Computed values

TlSbBr4 (space group C2/c) by HSE → theoretical bandgap energy 2.93 eV
BSc₂SnZr (space group P4/mmm) by r²SCAN → theoretical bandgap energy 0.00 eV
Li2BaCoO4 (space group I-42m) by HSE → theoretical bandgap energy 2.75 eV
AlLa₄Te₃ (space group P2/c) by r2SCAN+rVV10 → theoretical bandgap energy 0.00 eV
AcIPd (space group R3̄m) by HSE → theoretical bandgap energy 0.57 eV
Se₃SnTe₂Y₆ (space group C2/m) by HSE → theoretical bandgap energy 0.00 eV
Ge₂Pd₃SiTi₃ (space group P6̄2m) by HSE → theoretical bandgap energy 0.00 eV
LiAc2TcO6 (space group P21/c) by r²SCAN → theoretical bandgap energy 0.27 eV
AuSb₂Sn₃ (space group Immm) by r2SCAN+rVV10 → theoretical bandgap energy 0.00 eV
CaP₄Sr₂U (space group P2/m) by HSE → theoretical bandgap energy 0.47 eV
S₈Sb₃Ta (space group R3̄m) by HSE → theoretical bandgap energy 0.00 eV
LiO₄Re (space group P1̄) by HSE → theoretical bandgap energy 5.74 eV
F₈KTl₃Zn₂ (space group P3̄m1) by r²SCAN → theoretical bandgap energy 4.35 eV
N₈Zr₇ (space group P1̄) by HSE → theoretical bandgap energy 0.00 eV
CuNiV₂ (space group P4/mmm) by r²SCAN → theoretical bandgap energy 0.00 eV
Br₂TaTe₂ (space group C2/m) by HSE → theoretical bandgap energy 0.46 eV